Computed values

1. InGa$_2$Al$_3$As$_6$ [Cm], (001) plane strained biaxially by -1%: DFT (PBEsol) lattice constant a 20.92 Å, cell parameter along the b axis 4.028 Å, lattice parameter c 7.063 Å, mass density 4.635 g/cc, mean nearest-neighbour (NN) spacing 2.458 Å, shortest center-to-vertex distance in the Ga coordination polyhedron 2.444 Å
2. Janus PtSSe [P3m1], (0001) plane strained biaxially by +2.4%: PBE+D3(BJ) lattice constant a 3.766 Å, lattice parameter c 4.555 Å, mass density 9.088 g/cc, mean nearest-neighbour (NN) spacing 2.472 Å, shortest center-to-vertex distance in the Pt coordination polyhedron 2.452 Å, longest Pt bond length in the first coordination shell 2.514 Å
3. ordered In$_{0.75}$Ga$_{0.25}$Te$_{0.5}$Se$_{0.5}$, two-dimensional structure, uniaxial strain ε$_{yy}$ = -2%, y in-plane and ⊥ shortest lattice vector: DFT (PBEsol) lattice constant a 4.094 Å, cell parameter along the b axis 6.891 Å, mean nearest-neighbour (NN) spacing 2.625 Å, distance between the outermost atomic planes 5.702 Å, shortest center-to-vertex distance in the Te coordination polyhedron 2.653 Å, longest Te bond length in the first coordination shell 2.810 Å
4. PtPd2Ni3Si3 [Amm2]: DFT (PBE) lattice constant a 3.508 Å, cell parameter along the b axis 10.63 Å, lattice parameter c 6.188 Å, mass density 9.616 g/cc, mean nearest-neighbour (NN) spacing 2.374 Å, shortest center-to-vertex distance in the Si coordination polyhedron 2.325 Å